DFT results

MnNiSb2O6 (P21/c, #14) was studied in DFT (PBE), where its calculated band gap equals 0.8 eV.
Sr2CoN2 (I4/mmm) was studied in r2SCAN meta-GGA, where its volume equals 19 Å³/atom.
Al2Te3 (Cc, #9) (gap: HSE06, wavelength: 589, thickness: 500) was studied in r2SCAN+rVV10 with independent particles and HSE06's gap, at 589 nm, where its refractive index at 589 nm, if that lies below the direct gap equals 3.01 and its birefringence at 589 nm, if that lies below the direct gap equals 0.080.
MgDyLaBaS5 (Cmc21, #36) was studied in DFT (PBE) (remark: 4f levels left out), where its calculated least direct gap equals 1.58 eV.
Within r2SCAN meta-GGA, Mn3Ti2Ge3O (P63/mcm, #193) is found to have a volume of 14 Å³/atom.
Cs2LiCrBr6 (P-3m1) was studied in r2SCAN+rVV10, where its volume equals 30 Å³/atom.
AgNiF3 (R-3) (start: HSE06) was studied in spin-polarised G₀W₀@HSE06, where its margin from the conduction edge up to the lowest empty d level by G0W0 from HSE06 equals 2.18 eV.
Within r2SCAN+U, with Eu²⁺ and U = 5 eV, Cu2Eu3P2N (R-3m, #166) is found to have a position of the lowest empty 4f level by r2SCAN+U of 9.3 eV and a position of the highest filled 4f level by r2SCAN+U of -0.6 eV.
Within r2SCAN meta-GGA, Ta2ScGdB6 (Pmc21, #26) is found to have a bulk modulus of 210 GPa.
LuCsS2 (P63/mmc, #194) was studied in HSE06 hybrid DFT, where its net moment equals 0.0 μB/atom.
PCl5 (P-43m, #215) was studied in r2SCAN+D4, where its energy of formation equals -0.8 eV/atom. As measured, PCl5 (P4/n) has a formation enthalpy of -444 kJ/mol (298 K).
Within r2SCAN+rVV10, LuSF (P4/nmm) is found to have a density of 8.26 g/cm³, an energy above competing phases of -4 meV/atom and a cohesive energy of 6.13 eV/atom. When LuSF (hexagonal β, P63/mmc) is measured, the density is 6.73 g/cm³ (X-ray density).
pseudobrookite Ti2CoO5 was studied in r2SCAN+rVV10, where its energy of formation equals -2.8 eV/atom.
Within r2SCAN+U, NaV2F6 (P2/c) (remark: the magnetic order is undecided) is found to have a largest atomic moment of 1.87 μB, a magnetisation of 0.50 T, a size of the spin polarisation at Fermi level of 100 % and a lead of parallel spins over the best other order of 0.0 meV per magnetic atom.
Mn4CeLi (F222, #22) was studied in r2SCAN meta-GGA, where its largest atomic moment equals 3.84 μB, its magnetisation equals 0.00 T and its size of the spin polarisation at Fermi level equals 0.0 %.
Within PBE0, Si3O4BrCl3 (C2) is found to have a volume of 29 Å³/atom.
Within r2SCAN+U, Mn7Co3O16 (Pm, #6) (remark: the magnetic order is undecided) is found to have a net moment of 0.0 μB/atom.
PaXeF9 (P-1) was studied in r2SCAN+D4, where its calculated least direct gap equals 3.33 eV.
Fe5Co4Ge3O16 (Cm, #8) was studied in r2SCAN+U, where its density equals 5.56 g/cm³ and its energy above competing phases equals 4 meV/atom.
Within DD-r2SCANH with spin-orbit coupling, SrSeO3 (P21/m) is found to have an excess of the least direct gap over the band gap by DD-r2SCANH of 0.00 eV.
MnKO4 (I41/a, #88) was studied in a fit to the RPA's screening (on r2SCAN's bands), where its inverse range of the screening equals 1.35 Å⁻¹.
Within r2SCAN meta-GGA, InNaSe2 (R-3m, #166) is found to have a net moment of 0.0 μB/atom.
Within r2SCAN meta-GGA, Al2YLuO6 (P21/m, #11) is found to have an electronic permittivity by r2SCAN of 3.83.
Within r2SCAN meta-GGA, Rb2Y2SnS6 (P-31m) is found to have a density of 3.46 g/cm³, an energy above competing phases of 43 meV/atom and a cohesive energy of 4.46 eV/atom.